DFT results

HSE06 + SOC predicts that hole transport in La2 Se4 Sr1 in I-42d has a maximum S²σ/τ at 300 K for abs(S) ≥ 100 μV/K of 7.8 ×10¹⁰ W/(m K² s). HSE06 + SOC gives electrons as charge carriers in stannite-type copper zinc tin sulphide a maximum PF/τ at 300 K of 3.4 ×10¹⁰ W/(m K² s), a maximum PF/τ at 600 K of 11 ×10¹⁰ W/(m K² s) and a maximum PF/τ at 900 K of 21 ×10¹⁰ W/(m K² s). HSE06 + SOC gives electrons as charge carriers in Ga1 In1 O2 in R-3m a maximum PF/τ at 300 K of 17 ×10¹⁰ W/(m K² s), a maximum PF/τ at 600 K of 57 ×10¹⁰ W/(m K² s) and a maximum PF/τ at 900 K of 120 ×10¹⁰ W/(m K² s). HSE06 + SOC predicts that electrons as charge carriers in Ba2 S5 W1 in I4mm has a maximum PF/τ at 300 K of 4.8 ×10¹⁰ W/(m K² s), a maximum PF/τ at 600 K of 13 ×10¹⁰ W/(m K² s) and a maximum PF/τ at 900 K of 21 ×10¹⁰ W/(m K² s). r²SCAN + SOC predicts that electrons as charge carriers in B1 P1 Si2 in I-42d (remark: The undoped crystal's own electrons and holes change the coefficient by 10 μV/K or more up to 10¹⁸ per cm³ at 600 K and up to 10¹⁹ at 900 K, and the second set's often at heavier doping and lower temperature too. Those values hang on the gap, and on giving electrons and holes the same relaxation time. r2SCAN usually makes a gap too narrow. HSE06 gives these bands a gap of 0.93 eV) has a maximum PF/τ at 300 K of 9.2 ×10¹⁰ W/(m K² s), a maximum PF/τ at 600 K of 24 ×10¹⁰ W/(m K² s) and a maximum PF/τ at 900 K of 42 ×10¹⁰ W/(m K² s). HSE06 + SOC gives hole transport in barium triselenide (BaSe<sub>3</sub>) in P-42<sub>1</sub>m a maximum PF/τ at 300 K of 23 ×10¹⁰ W/(m K² s), a maximum PF/τ at 600 K of 46 ×10¹⁰ W/(m K² s) and a maximum PF/τ at 900 K of 54 ×10¹⁰ W/(m K² s). r²SCAN + SOC predicts that hole transport in Cd2 Sb2 Sr1 in P-3m1 (remark: The undoped crystal's own electrons and holes change the coefficient by 10 μV/K or more up to 10¹⁸ per cm³ at 300 K, up to 10¹⁹ at 600 K and up to 10¹⁹ at 900 K, and the second set's often at heavier doping and lower temperature too. Those values, of which some even have their sign reversed, hang on the gap, and on giving electrons and holes the same relaxation time. r2SCAN usually makes a gap too narrow. HSE06 gives these bands a gap of 0.40 eV) has a maximum S²σ/τ at 300 K for abs(S) ≥ 100 μV/K of 4.5 ×10¹⁰ W/(m K² s). HSE06 + SOC gives hole transport in Al3 Cu1 P2 Se2 in P-4m2 a maximum PF/τ at 300 K of 21 ×10¹⁰ W/(m K² s), a maximum PF/τ at 600 K of 46 ×10¹⁰ W/(m K² s) and a maximum PF/τ at 900 K of 60 ×10¹⁰ W/(m K² s). HSE06 + SOC gives holes in beta-GaSe in P63/mmc a maximum PF/τ at 300 K of 5.1 ×10¹⁰ W/(m K² s), a maximum PF/τ at 600 K of 13 ×10¹⁰ W/(m K² s) and a maximum PF/τ at 900 K of 21 ×10¹⁰ W/(m K² s). HSE06 + SOC gives hole transport in C<sub>10</sub>H<sub>26</sub>IKN<sub>2</sub>O<sub>6</sub> in P-1 (remark: The holes are so heavy that they may hop rather than move in bands, which the calculation assumes) a maximum PF/τ at 300 K of 2.4 ×10¹⁰ W/(m K² s), a maximum PF/τ at 600 K of 2.0 ×10¹⁰ W/(m K² s) and a maximum PF/τ at 900 K of 1.5 ×10¹⁰ W/(m K² s). HSE06 + SOC predicts that hole transport in potassium hexahydroxostannate(IV) (K<sub>2</sub>Sn(OH)<sub>6</sub>) in R-3 (remark: The holes are so heavy that they may hop rather than move in bands, which the calculation assumes) has a maximum PF/τ at 300 K of 17 ×10¹⁰ W/(m K² s), a maximum PF/τ at 600 K of 20 ×10¹⁰ W/(m K² s) and a maximum PF/τ at 900 K of 20 ×10¹⁰ W/(m K² s). HSE06 + SOC predicts that electrons as charge carriers in O10 Si3 Sr1 Y2 in P-1 has a maximum PF/τ at 300 K of 2.8 ×10¹⁰ W/(m K² s), a maximum PF/τ at 600 K of 7.7 ×10¹⁰ W/(m K² s) and a maximum PF/τ at 900 K of 13 ×10¹⁰ W/(m K² s). r²SCAN + SOC predicts that electrons as charge carriers in Cr2 H6 In3 K1 O14 in R-3m (remark: The electrons are so heavy that they may hop rather than move in bands, which the calculation assumes) has a maximum PF/τ at 300 K of 11 ×10¹⁰ W/(m K² s), a maximum PF/τ at 600 K of 11 ×10¹⁰ W/(m K² s) and a maximum PF/τ at 900 K of 9.1 ×10¹⁰ W/(m K² s). r²SCAN + SOC predicts that electrons in La2SiO4(CO3) in P-1 (remark: The electrons are so heavy that they may hop rather than move in bands, which the calculation assumes) has a maximum PF/τ at 300 K of 2.7 ×10¹⁰ W/(m K² s), a maximum PF/τ at 600 K of 2.8 ×10¹⁰ W/(m K² s) and a maximum PF/τ at 900 K of 2.6 ×10¹⁰ W/(m K² s). r²SCAN + SOC gives hole transport in bismuth orthoniobate (BiNbO<sub>4</sub>) in I4<sub>1</sub>/a a maximum PF/τ at 300 K of 19 ×10¹⁰ W/(m K² s), a maximum PF/τ at 600 K of 39 ×10¹⁰ W/(m K² s) and a maximum PF/τ at 900 K of 57 ×10¹⁰ W/(m K² s). HSE06 + SOC gives electrons as charge carriers in Se2 Te1 in R-3m a maximum PF/τ at 300 K of 3.3 ×10¹⁰ W/(m K² s), a maximum PF/τ at 600 K of 11 ×10¹⁰ W/(m K² s) and a maximum PF/τ at 900 K of 20 ×10¹⁰ W/(m K² s).